Simulation summary

At the HSE06 level, half-Heusler IrZrAs shows a calculated smallest direct gap of 1.214 eV.